Computed values

Zr2Ge2PCl (P4mm), Se substituting for P, 1 in 4 by PET-OMat-S (machine-learned potential) → ΔE_sub -0.7 eV
ferroelectric lithium niobate (112̄0) surface, 5.2 Å thin film by LDA → ionization potential 6.5 eV
AuGaAl (#166), neutral Ga vacancy (VGa), 24-atom host supercell by PBEsol → average DOS within approximately ±0.4 eV of the Fermi level 0.345 states/eV per atom
CdI2-type MgI2 (P-3m1), neutral Mg-on-I antisite, 27-atom cell, I-rich by r²SCAN (remark: doubtful: it includes the strain energy of another functional's geometry) → formation enthalpy 8.6 eV
pyrite-type PtSb2 (Pa-3) by LDA → average DOS within approximately ±0.4 eV of the Fermi level 0.199 states/eV per atom
Li₂IrGa (#216), Zn atom occupying a Ga lattice site (ZnGa), sublattice concentration 1/8 by LDA (remark: doubtful: it includes the strain energy of another functional's geometry) → ΔE_sub 1.0 eV
Hf₄ZrNbC₂N₄ (#38) by PBE (remark: doubtful: it includes the strain energy of another functional's geometry) → formation enthalpy -1.5 eV atom⁻¹
Hg₂Zn₃S₄Se (#160) by r²SCAN → lattice constant a 3.979 angstrom, lattice constant c 49.57 angstrom, D_calc 5.896 g/cm3, mean distance to the closest neighbouring atom 2.410 angstrom, separation of the closest pair of atoms 2.309 angstrom
Nb2Cd3Sb2P2 (Cmm2) by PET-OMAD-S (machine-learned potential) (remark: doubtful: the cell and its end members may not have kept one structure) → mixing energy relative to Nb₂Cd₃P₄ and Nb₂Cd₃Sb₄ in the P4̄3m structure -31.92 meV per atom
Ba₃Zn₂As₄ (010) surface (#12), 9.0 Å thin film by PBE+D3(BJ) → EA 2.9 eV
ScInO₃ (#155), neutral interstitial Cu (Cuᵢ), vs. pure elements, 40 atoms/cell by LDA (remark: doubtful: it includes the strain energy of another functional's geometry) → formation enthalpy 3.5 eV
HfTi₃ (#47) by PBE → lattice constant a 3.008 angstrom, unit-cell parameter b 4.081 angstrom, lattice constant c 6.060 angstrom, D_calc 7.189 g/cm3, mean distance to the closest neighbouring atom 2.883 angstrom, separation of the closest pair of atoms 2.813 angstrom
KSn₂AsBr₂ (112̄0) surface (#187), 6.3 Å thin film by PBEsol → EA 4.2 eV
Be₂YN₂Br (#187), neutral Y vacancy (VY), vs. pure elements, 24 atoms/cell by r²SCAN → formation enthalpy 4.7 eV
GaAl₃Sb₃As (#38) by r²SCAN (remark: doubtful: the gap is so narrow that the bands may be crossed or inverted) → computed Eg 0.1 eV
HfSn3S8 (P2/m), As substituting for S (site 2 of 4), 12.5% As by vdW-DF2 (remark: doubtful) → net magnetic moment of the simulation cell (spin only) 0.000 Bohr magnetons, maximum atom-resolved spin moment 0.000 Bohr magnetons